rhombohedral Mg₂TeS (No. 160) by r²SCAN+rVV10 -> average Bader volume of Mg 7.0 Å³, average Bader volume of Te 53.3 Å³, average Bader volume of S 43.0 Å³
orthorhombic CsRbLiI₃ (No. 63) by r²SCAN+rVV10 -> 5p-projected electron count per Cs site in the occupied bands 6.0, VBM-referenced center of mass of the occupied Cs 5p partial DOS -7.33 eV, 4p-projected electron count per Rb site in the occupied bands 6.0, VBM-referenced center of mass of the occupied Rb 4p partial DOS -9.98 eV, 5p-projected electron count per I site in the occupied bands 5.7, VBM-referenced center of mass of the occupied I 5p partial DOS -0.95 eV
monoclinic Ca₆MgAg₅ (No. 10) by r2SCAN -> interband contribution to ε2 at 3 eV 4.4, interband contribution to ε2 at 5 eV 2.9
YPdAu (I4mm) by r2SCAN -> cell volume per atom 20.0 Å³/atom
Y3Mg3RhCuAu (P-6) by r2SCAN -> shear modulus G 23.5 GPa, Young's modulus 63.6 GPa, Poisson's ratio (μ) 0.35, density ρ 6.03 g cm⁻³, bulk modulus 72.7 GPa, Ranganathan–Ostoja-Starzewski anisotropy index 0.70
tetragonal RuPt₆Zn (No. 123) by r2SCAN -> cell volume per atom 15.0 Å³/atom
trigonal Rb₃Ag₂NiF₉ (No. 164) by r²SCAN+U -> bulk modulus K 72 GPa
tetragonal Ba₅Ag (No. 123) by r2SCAN -> Bader partial charge averaged over Ba sites 0.29 e, Bader partial charge averaged over Ag sites -1.46 e